Calculated properties

| crystal | system | theory | remark | number of contacts per unit area between film N and electrode Ru atoms [per nm²] | shortest N(film)–Ru(electrode) distance [Å] | average N(film)–Ru(electrode) contact distance [Å] | number of contacts per unit area between film O and electrode Ru atoms [per nm²] | shortest O(film)–Ru(electrode) distance [Å] | average O(film)–Ru(electrode) contact distance [Å] |
|---|---|---|---|---|---|---|---|---|---|
| short-circuited Ru(0001)/HfO2(111)/Ru(0001) capacitor with a polar Pca2_1 film | 6 cation planes thick, hcp Ru strained to fit the film, abrupt single-domain model, polarization counted from cubic fluorite, with 1/2 N added for each outermost cation at its top interface, polarized toward the top interface, at the interface that the polarization points toward | r2SCAN+rVV10 | not checked against measurements | 13.4 | 1.91 | 2.01 | 6.7 | 2.19 | 2.20 |